Simulation summary

Compound; Symmetry; Theory; Result
TiSnSe2; P-6m2; r2SCAN; "size of the spin moment per titanium atom with spin-orbit interaction included 0.54 Bohr magnetons; spin contribution to the total magnetic moment with SOC 0.72 μB per formula unit"
MoLiF4; P21/c; HSE06; calculated band gap 3.99 eV
ZnC4N2H4I2; P21/m; r2SCAN+rVV10; "minimum C–H interatomic distance 1.08 Å; minimum C–N interatomic distance 1.34 Å; minimum Zn–N interatomic distance 2.07 Å; minimum Zn–I interatomic distance 2.52 Å"
InTlS2-III; P63/mmc; r2SCAN; "G-modulus 25.2 GPa; Young's modulus (Y) 65.2 GPa; transverse contraction ratio 0.30; calculated density 6.59 g/cm³; bulk modulus −V(∂P/∂V) 53.4 GPa; AU 0.05"